Calculated properties

Within r²SCAN, tetragonal CsRb2IrO4 in I-4m2, no. 119 is found to have a theoretical bandgap of 0.36 eV.

TlLaIn2Cl6 in R3 was studied in HSE, where its theoretical bandgap equals 4.42 eV.